DFT results

At the hybrid DFT (HSE06) level, Mg4CN4 (P2_12_12_1, no. 19) shows a theoretical band gap of 3.53 eV.

At the DFT (r2SCAN) level, the (201) surface plane of HfNb8WC8H2 (Cm, no. 8) shows a surface energy γ of 1.76 J/m².

According to r2SCAN+rVV10, TlCsI4 (P2_1/c, no. 14) has a K0 of 11 GPa.

According to DFT (r2SCAN), HfZr2O6 (P42/nmc) has an E_f of -3.73 eV/atom.

According to DFT (r2SCAN), Ir3FeLa2 (R-3m, no. 166) has a maximum atomic magnetic moment μ_max of 3.02 μ_B, a μ0M of 0.00 T, a magnitude of the spin polarization at the Fermi level of 0.00 % and an energy advantage of parallel spin alignment over the best alternative arrangement of -11 meV per magnetic atom.

According to DFT (r2SCAN), SnIr2Te (P-6m2, no. 187) has a K0 of 166 GPa.

According to r2SCAN+rVV10, PdO2 (Pnma, no. 62) has an E_f of -0.48 eV/atom.

According to the study of doping limits (r2SCAN+rVV10, against HSE06's band edges), NbS3-I has an upper limit of the Fermi level under n-type doping, measured down from the CBM of -0.36 eV and a p-type dopability limit above the valence band edge of 0.04 eV.

According to HSE06+D3, Cd5S5HCl (Pmn2_1, no. 31) has a magnetization M of 0.00 Bohr magnetons per atom.

At the DFT (r2SCAN) level, Y4Hf5N10 (P2/m) shows a density of 8.93 g/cm³, an E_hull (compound itself excluded from the hull) of 54 meV/atom, a cohesive energy per atom of 6.98 eV/atom and a density of states at the Fermi level of 0.20 per eV per atom.

At the r2SCAN+U+rVV10 level, (H3O)PbFe5(HSO4)6(SO4)6 (P1) shows an atomic volume of 12.3 Å^3/atom.

According to the study of doping limits (r2SCAN, against HSE06's band edges), SnGe4Si5 (I-4) has a p-type dopability limit above the valence band edge of -1.43 eV and an upper limit of the Fermi level under n-type doping, measured down from the CBM of -0.66 eV.

At the DFT (r2SCAN) level, TlHf21Sb13N15 (R3) shows an E_f of -1.16 eV/atom.

According to DFT (r2SCAN), a dilute Cu impurity in WZr2HfC4 (P6_3mc, no. 186) has a ΔH_sol(Cu) of 2.73 eV, an E_sol(Cu) at the solubility limit of 2.73 eV, a ΔV per Cu atom of 10.8 Å3 and a solution enthalpy difference (at saturation minus from the element) of 0.00 eV.

According to DFT (r2SCAN), HfSc16Si15O56 (R-3m, no. 166) has a density of 4.50 g/cm³, an E_hull (compound itself excluded from the hull) of 91 meV/atom and a cohesive energy per atom of 6.78 eV/atom.

According to DFT (r2SCAN), VAl38N39 (P31m, no. 157) has an E_f of -1.60 eV/atom.